Calculated properties

| Compound | Space group | System | Theory | Remark | Result |
|---|---|---|---|---|---|
| aqueous oxidation of the Si-H bond of Si(AsH2)(SiH3)(OH)-H (a cluster model of silicon with arsenic) by peracetic acid | - | 3 further explicit waters, etchant at 1 mol/L, one-step oxidation | B3LYP-D4/C-PCM | this method missed its lab check | free-energy increase ΔG at 25 °C between the two states identified by ωB97M-V as setting the barrier 94.2 kJ/mol |
| low quartz (silica) | - | P–Sn defect pair (P_Si–Sn_Si), charge +1, atom: P with 4 O at 1.52 to 1.54 Å, part of the defect | r²SCAN ΔSCF | such values missed their lab check, which had only other elements | P 2p core-level shift with respect to P_Si in the +1 charge state -0.35 eV; P 2p initial-state CLS vs. P_Si (q = +1) -0.29 eV; final-state contribution to the P 2p core-level shift relative to P on the Si site in charge state +1 -0.06 eV |
| monoclinic P21/c Hf0.5Zr0.5O2 with 6.25% cation-site La doping and 1.56% of O sites vacant for charge compensation | - | clamped to the polar phase's (001) plane at 0% biaxial strain, in its own lowest orientation, one quasi-random Hf15Zr15La2O63 cell | GGA-PBEsol | not checked against measurements | smallest of the three pseudocubic lattice parameters 5.060 angstrom; intermediate edge length of the pseudocubic cell 5.271 angstrom; longest pseudocubic axis 5.289 angstrom |
| reduced-density amorphous InGaZnO4 (ρ = 5.53 g cm⁻³) | - | Zn atom (bonded to 4 O; 2.80 Å from the defect) at an O vacancy (charge 0; the missing O was bonded to 1 In, 1 Ga and 1 Zn; nearest metals Zn at 1.4 Å, Ga at 1.7 Å, In at 1.9 Å, Zn at 2.8 Å and Zn at 3.4 Å) | r²SCAN | such values missed their lab check; a learned potential made the glass | C_Q (e²qQ/h) of ⁶⁷Zn -24.7 MHz; η (EFG) 0.84 |
| gas-phase reaction cyclo[CH(CH3)CH2CH2CH2CH2CH2] → cyclo[CH2CH2CH2CH2CH2CH] + CH3 | - | - | PBE0-D3(BJ) | - | ΔH_298K of reaction 359.3 kJ/mol; entropy change of the reaction at 298 K and 1 bar 178 J/(mol K) |
| Al2Sc | Fd-3m | Sc on Al's site | PBEsol + dilute-defect thermodynamics | not checked against measurements | effective energy of formation of the defect at low temperature, stoichiometric crystal 1.43 eV |
| clean tungsten (110) surface | - | ordered monolayer of the thiol C11H24OS (R-SH → RS* + ½ H2, R = 11-hydroxyundecyl) | r²SCAN+rVV10 on rev-vdW-DF2 geometries | not checked against measurements; a small difference, which magnifies errors | incremental reaction energy per added molecule (3.54 → 4.04 nm⁻², negative if exothermic) -3.4 eV; incremental reaction energy per added molecule (4.04 → 4.72 nm⁻², negative if exothermic) -3.3 eV |
| bare Co(0001) surface | - | surface Co atom (bonded to 9 Co, and to F of the adsorbate; 0.1 Å above the adsorbate-free surface's top heavy atom; one of 4 alike) beside reacted F2 (split into 2 × F (on Co)), coverage 1.19 per nm² | r²SCAN ΔSCF on r²SCAN+rVV10 geometries | its lab check passed, but had no case like this; other products may be lower; about the mean of a spin-split line | Co 2p3/2 chemical shift referenced to the substrate's own Co 2p3/2 line -0.11 eV; initial-state Co 2p3/2 chemical shift referenced to the substrate signal -0.16 eV; final-state contribution to the Co 2p3/2 core-level shift relative to the substrate peak 0.05 eV |
| aqueous Si–N cleavage of the Si(NH2)3-N(SiH3)2 cluster model of SiN_x with water as the reactant and H3PO4 as the promoter | - | 3 further explicit waters, etchant at 1 mol/L, associative path | ωB97M-V/SMD//B3LYP-D4 | this method missed its lab check; probably overstates the barrier, as another protonated group would leave first; ωB97M-V's Si-N barriers are far below those from measured etch rates | gas-phase electronic contribution to ΔG‡ at 25 °C 201.5 kJ/mol; implicit solvation contribution to the free energy barrier at 25 °C -94.7 kJ/mol; ZPE part of the Gibbs barrier (25 °C) -6.3 kJ/mol; thermal enthalpy part of the Gibbs energy barrier at 25 °C 1.1 kJ/mol; −TΔS contribution to ΔG‡ at 25 °C -5.9 kJ/mol |
| monoclinic hafnium oxide | - | Au incorporated on the Hf sublattice, net spin 1 μB at charge 0 and 0 μB at charge -1 | HSE | one charge is never the lowest (negative U); such energies were too low in their lab check | Eem for electron capture at q = 0 (vertical, if radiative) 3.12 eV |
| arsenic replacing a dangling-bond silicon atom back-bonded to three oxygen atoms close to the interface of SiO2 with the polar surfaces of 4H-SiC | - | 4.6 Å into the amorphous SiO2 from interface 1, the Si face, (0001), of 4H-SiC against SiO2 | HSE | one site in one model | spin-only total magnetic moment of the supercell, charge state -1 1 μB; minimum bond length at the As atom (As–O bond), charge state -1 1.768 angstrom; intrinsic atomic orbital (IAO) partial charge of As in charge state -1 0.86 e; highest Hirshfeld atomic spin density, on As, q = -1 0.75 μB |
| silicon | - | Zn–F defect pair (Zn_Si–F_i), charge +1, spin 1, about Cs symmetry, nucleus: Si with 4 Si at 2.36 to 2.37 Å, 3.69 Å from the atom with the most spin, mean of 6 alike | r²SCAN on HSE06 geometries | the ground state is unsure; not fully relaxed; sensitive to the k-mesh | ∫(ρ↑ − ρ↓) dV over the atom's Voronoi cell 0.026 electrons |
| bare Cu(111) | - | O atom (in OH; bonded to H, and to 3 Cu of the surface) of reacted H2O2 (split into 2 × OH (on Cu)), coverage 1.14 per nm² | PBEsol ΔSCF on r²SCAN+rVV10 geometries | other products may be lower | O 1s binding energy (referenced to the Fermi level, calibrated to one measured line) 531.29 eV |
| HfO2 in the tetragonal P42/nmc phase with 6.25% cerium substitution on the cation sublattice | - | clamped to the polar phase's (111) plane at +2% biaxial strain, in its own lowest orientation, one quasi-random Hf30Ce2O64 cell | r²SCAN+rVV10 | this method missed its lab check; the tetragonal cell is distorted, and is tetragonal only on average | orientationally averaged static dielectric constant, clamped cell 25.1; zero-frequency out-of-plane permittivity, strain-clamped, with the fourfold axis roughly 55° from the film normal 24.1; lowest principal low-frequency permittivity at constant strain, electronic plus ionic 19.0; second-largest principal static permittivity at constant strain 27.3; largest principal static dielectric constant at fixed strain 29.1 |
| near-interface V_O in a Hf0.5Zr0.5O2/SiO2/Si(001) heterostructure | - | 1.8 Å into the amorphous Hf0.5Zr0.5O2 from interface 3, the second interface of SiO2 with Hf0.5Zr0.5O2, at a site bonded to 1 Hf + 1 Si | HSE | one site in one model | spin-only total magnetic moment of the supercell, charge state +1 1 μB; shortest distance between neighbouring atoms across the vacancy, Si-Hf, charge state +1 4.42 angstrom; highest Hirshfeld atomic spin density, on Hf, q = +1 0.76 μB |
| aluminum nitride | - | missing N atom, charge +2, spin 1/2, about C3v symmetry, nucleus: Al with 4 N at 1.86 to 1.93 Å, 5.1 Å from the atom with the most spin, mean of 3 alike | HSE | - | quadrupole coupling constant CQ(²⁷Al) 6.63 MHz; quadrupole asymmetry parameter 0.70; ∫(ρ↑ − ρ↓) dV over the atom's Voronoi cell 0.002 electrons; Np↑ − Np↓ in the atom's PAW sphere 0.001 electrons |
| aqueous conversion of [InBr(H2O)5]²⁺ (octahedral, singlet) to [InBr(H2O)6]²⁺ (pentagonal bipyramidal, singlet) | - | balanced by liquid water | PBE0-D3(BJ)/SMD//B3LYP-D4 with no outer waters | not checked against measurements | standard Gibbs energy difference (products − reactants) at 25 °C 22.4 kJ/mol |
| Al2O3(0001) (α phase, clean surface) | - | F atom (bonded to C; F-C 1.38 Å; one of 2 alike) of intact adsorbed hexafluorobutadiene, coverage 0.73 per nm² | HSE06 ΔSCF on r²SCAN+rVV10 geometries | its lab check passed, but had no case like this | F 1s binding energy (referenced to the vacuum level of the adsorbate-free surface, calibrated to one measured line) 691.06 eV |
| gas-phase dissociation SnMe(OMe)⁺ → Sn(OMe)⁺ + CH3 | - | - | ωB97M-V//ωB97X-D3(BJ) | not checked against measurements | dissociation energy at 0 K 0.81 eV |
| amorphous oxide with a metal composition of In:Ga:Zn = 4:1:1 | - | Ga atom (neighbours O at 1.88, 1.88, 1.89, 1.98 and 2.07 Å; nearest metal In at 3.03 Å), defect-free, quenched sample 1 | r²SCAN | not checked against measurements; a learned potential made the glass | Ga 1s BE shift (initial state only) vs. mean Ga BE of the defect-free film -0.21 eV |
| tetragonal dititanium nitride | No. 136 | Mn at an interstitial site | optB86b-vdW on r²SCAN geometries | not checked against measurements | solution energy of Mn relative to bulk Mn 3.48 eV |
| one Sb atom on free-standing monolayer 1H-MoS2 with a 21.8° tilt boundary of pentagons and heptagons, with Mo-Mo bonds | - | - | rev-vdW-DF2 on r²SCAN+rVV10 geometries | the same calculation in r2SCAN+rVV10 missed its lab check | adsorption energy at the most stable site, relative to the isolated atom (positive = bound) 2.08 eV; energy of the lowest-energy site referenced to the adatom on the pristine sheet -1.58 eV |
| the gas-phase ligand exchange SiCl(CH3)3 + BH3 → SiHCl(CH3)2 + BH2CH3 | - | - | ωB97M-V//ωB97X-D3(BJ) | not checked against measurements | 298 K reaction enthalpy -2.9 kJ/mol; reaction free energy ΔG at 100 °C and 1 bar -15.1 kJ/mol; reaction free energy ΔG at 200 °C and 1 bar -18.2 kJ/mol; reaction free energy ΔG at 300 °C and 1 bar -21.2 kJ/mol; reaction free energy ΔG at 400 °C and 1 bar -24.2 kJ/mol |
| aqueous Si–F bond cleavage in Si(OH)2F-F by H2O with the assistance of HF | - | 3 further explicit waters, etchant at 1 mol/L, associative path | PBE0-D3(BJ)/SMD//B3LYP-D4 | this method missed its lab check | ΔG(separated reactants → reactant complex) at 25 °C 8.9 kJ/mol; activation free energy ΔG‡ from the isolated reactants to TS1 at 25 °C (H transfer with formation of the Si-O bond) 37.5 kJ/mol; Gibbs energy of the addition intermediate at 25 °C measured from the isolated reactants 26.0 kJ/mol; G(TS2) − ΣG(isolated reactants) for Si–F bond breaking with 4 H transfers at 25 °C 57.2 kJ/mol; relative free energy of the product complex (PC) at 25 °C, with the sum of the isolated reactants set to zero 29.2 kJ/mol |